{"formula": "CoFe (100) surface", "sg": "Cmmm, orthorhombic", "case": "4.2 Å thick film", "xc": "DFT (LDA)", "net moment [μB per atom]": 2.32}
{"formula": "L12 AlFe3 (111) surface", "case": "10.4 Å thick film", "xc": "DFT (LDA)", "net moment [μB per atom]": 1.76}
{"formula": "FeNi2", "sg": "I4/mmm", "case": "(001) surface, 15.9 Å film", "xc": "DFT-PBE", "net moment [μB per atom]": 1.31}
{"formula": "CsFe2As2", "sg": "I4/mmm", "case": "(101) surface, 10.8 Å film", "xc": "DFT-r2SCAN", "net moment [μB per atom]": 0.72}
{"formula": "MnAu2 (001) surface", "sg": "I4/mmm, tetragonal", "case": "8.6 Å thick film", "xc": "DFT-PBE", "net moment [μB per atom]": 1.45}
{"formula": "MnAlGe", "case": "(100) film, about 8 Å thick, with Cr for the outermost Mn", "xc": "RPBE", "net moment [μB per atom]": 0.85}
{"formula": "Cu2SeSO8", "sg": "Amm2, orthorhombic", "xc": "DFT-PBE", "net moment [μB per atom]": 0.17}
{"formula": "awaruite (FeNi3)", "lab value": "saturation moment per atom = 1.22 μB (single crystal, 300 K, atomically ordered, volume magnetization)", "xc": "DFT-PBE", "net moment [μB per atom]": 1.18}
{"formula": "CuNi3", "case": "(111) surface slab, slab thickness of about 8 Å", "xc": "DFT-r2SCAN", "net moment [μB per atom]": 0.48}
{"formula": "Fe2AlB2 MAB phase (100) surface", "case": "5.8 Å thick film", "xc": "DFT-PBEsol", "net moment [μB per atom]": 0.48}
{"formula": "Co3Au", "sg": "Pm-3m", "case": "(111) surface, 6.3 Å film", "xc": "DFT-PBE", "net moment [μB per atom]": 1.32}
{"formula": "hcp Co", "sg": "P63/mmc", "case": "(0001) surface, 17.8 Å film", "xc": "DFT-PBEsol", "net moment [μB per atom]": 1.59}
{"formula": "K4IrO4 (100) surface", "sg": "I4/m, tetragonal", "case": "15.6 Å thick film", "xc": "PW91", "net moment [μB per atom]": 0.33}
{"formula": "TiInO3", "sg": "R3c, rhombohedral", "xc": "PBE+rVV10L", "net moment [μB per atom]": 0.14}
{"formula": "PtCoO2", "sg": "R-3m", "case": "(11-20) surface, 8.4 Å film", "xc": "DFT (LDA)", "net moment [μB per atom]": 0.16}
{"formula": "rock-salt MnO (001) surface", "case": "8.7 Å thick film", "xc": "DFT-PBEsol", "remark": "not the ground state", "net moment [μB per atom]": 2.35}